First-principles data

Q: What does r2SCAN+rVV10 give for the removal of one surface atom as H2O(g) on initially clean rutile TiO₂(110) with 1.7 adsorbed HBr molecules per nm² (1.15 nm² slab cell) (remark: not checked against measurements; an upper bound; sensitive to the slab's thickness)?
A: The energy of removal at the most favourable site found, using surface ligands where any are needed is 3.18 eV.

Task: estimate the r2SCAN+rVV10 result for an N atom (in C16H42N4Zr; bonded to 2 C and Zr; one of 2 alike) of reacted Zr(NEt2)4 (turned into C16H42N4Zr (with H2 from the slab, on O)) on (101) surface of α-cristobalite SiO₂ with a single-silanol density of 4.9 nm⁻² (coverage = 0.61/nm2) (remark: other products may be lower).
Answer: length of the shortest nitrogen–carbon bond 1.45 angstrom, maximum N–C bond length 1.46 angstrom, internuclear distance of the nitrogen-zirconium bond 2.02 angstrom and perpendicular height above the outermost heavy atom of the adsorbate-free substrate 2.1 angstrom

Q: What does r2SCAN+rVV10 give for the reaction P (adatom) + Si (top layer) → P (top layer) + Si (adatom) (an adatom's exchange into the top layer) on adsorbate-free Si₀.₅Ge₀.₅(001)-(2×1) with its in-plane lattice constrained to that of Si (−2.0%) (in-plane supercell area 2.36 nm²) (remark: one random arrangement of the alloy)?
A: The zero-point energy correction to the activation energy is -0.03 eV and the change in zero-point energy on reaction is -0.01 eV.

Task: estimate the rev-vdW-DF2 result for the elementary step cyclo[CCH(O)CH₂CH₂CCHCH₂CH₂]* + O* -> cyclo[CCH(O)CH₂CH₂CCHCH₂CH]* + OH* on the Rh(211) surface (remark: not checked against measurements).
Answer: ΔE_rxn (species adsorbed separately) -0.64 eV

Task: estimate the ωB97M-V/SMD//B3LYP-D4 result for the second reaction intermediate of Si–N bond cleavage by H2O, assisted by H₃PO₄, in the Si(NHSiH₃)(NH₂)₂-NHSiH₃ cluster model of silicon nitride in water (3 further explicit waters, etchant at 1 mol/L, associative path; at this point: adduct).
Answer: Wiberg bond order between the central Si and the leaving N 0.80, central Si atomic charge (IAO) 1.73 e, q_IAO(leaving N) -1.20 e and Si-O WBO (newly formed bond) 0.43

Q: What does r2SCAN give for slip by 1/3[-12-10] on (10-10) in gallium monoarsenide in P6₃mc, #186 (narrowly spaced planes, interplanar spacing 1.15 Å) (remark: not checked against measurements)?
A: The unstable stacking-fault energy, also relaxed sideways is 1615 mJ/m² and the fractional slip displacement at the energy maximum, with lateral as well as normal relaxation is 0.5.

Task: estimate the PBE0-D3(BJ)/SMD//B3LYP-D4 result for the aqueous cleavage of the Hf-N bond of Hf(OH)3-NHHf(OH)3 (a cluster model of the oxidised surface of a nitride of Hf) by OH⁻ (3 further explicit waters, etchant at 1 mol/L, hydrolysis) (remark: this method missed its lab check; includes the metal's uptake of water; the metal may hold too few waters; forms with a further bridge, which can be much lower, were left out).
Answer: ΔG of the reactant complex vs. separated reactants (25 °C) -151.7 kJ/mol, Gibbs energy of the activated complex for hafnium–nitrogen bond rupture minus that of the isolated reactants at 25 °C -110.2 kJ/mol and relative Gibbs energy of the post-reaction complex (25 °C, separated reactants as zero) -180.4 kJ/mol

Task: estimate the PBEsol result for a single Ru adatom on Ru(0001) with 1/4 ML of adsorbed S (remark: the same calculation in r2SCAN+rVV10 missed its lab check on metal adatoms; functionals disagree on its spin; the added element's arrangement is assumed).
Answer: E_ads (vs. isolated atom, negative = bound) -6.036 eV

Q: What does ωB97M-V//ωB97X-D3(BJ) give for gaseous GaMe(SiMe3) (name: methyl(trimethylsilyl)gallium)?
A: The r_rms of the extra electron's orbital in the relaxed anion is 2.3 angstrom.

Q: What does r2SCAN+rVV10 give for a freestanding (110)-oriented tetragonal ZrO₂ (P42/nmc) thin film with a thickness of 6 cation layers (HF adsorbed on both surfaces at 1 per 26 Å² each, indexed to lattice parameters 3.6, 3.6 and 5.2 Å) (remark: not checked against measurements; it may have no barrier to the lower form; sensitive to the arrangement of H; only metastable)?
A: The unsigned vacuum potential jump ΔV_vac between opposite faces is 0.01 eV and the IP − IP_bare (each from the bulk valence band edge and averaged over both faces) is -0.04 eV.

Q: What does HSE06 on r2SCAN geometries give for an O atom (bonded to 1 In and 3 Zn; 2.68 Å from the defect) at interstitial H (charge -1; as H on metal; nearest metals Zn at 1.6 Å, Zn at 1.7 Å, Zn at 2.6 Å, Zn at 2.6 Å and Zn at 2.8 Å) in amorphous indium zinc oxide with an atomic In:Zn ratio of 1:3 (remark: such values missed their lab check; a learned potential made the glass; usually not the lowest form at this charge; includes a lasting rearrangement of the glass)?
A: The ¹⁷O quadrupolar coupling constant C_Q is 2.71 MHz.

Task: estimate the HISS result for H interstitial in an amorphous In-Zn mixed oxide (In:Zn = 5:1 by moles of metal) (mean value over the sites) (remark: a learned potential made the glass; not checked against measurements; in r2SCAN it would probably ionise first at some sites; a larger cell would probably lower r2SCAN's barrier at some sites).
Answer: minimum single-hop migration barrier of H among metal sites, q = -1 0.89 eV

Task: estimate the RPA@PBEsol//r2SCAN+rVV10 result for AlCl₃ on Si(111) whose top Si atoms each carry one OH (adsorbed without dissociation, 0.87/nm²) (remark: not checked against measurements; an idealized termination; counts from the monomer, though the vapour can be largely dimers).
Answer: Ead (negative values indicate attraction to the surface) -1.67 eV

Task: estimate the r2SCAN+rVV10 result for tetragonal (P42/nmc) HfO2 with Ce on 3.12% of the cation sites (stress-free, one quasi-random Hf31CeO64 cell).
Answer: shortest axis of the pseudocubic unit cell 5.058 angstrom, intermediate pseudo-cubic cell parameter 5.058 angstrom and long-axis lattice parameter of the pseudocubic cell 5.186 angstrom

Task: estimate the RPBE//rev-vdW-DF2 result for CHNH2 adsorbed on Si-terminated CoSi2(111) (remark: the same calculation in rev-vdW-DF2 missed its lab check).
Answer: formation energy referenced to gas-phase CH₄, NH₃ and H₂ 1.97 eV

Q: What does PBEsol give for a native Nb interstitial (Nbᵢ) in niobium disilicide in P6₂22, #180 (remark: not checked against measurements)?
A: The E_f,eff (300 °C, stoichiometric composition) is 5.88 eV.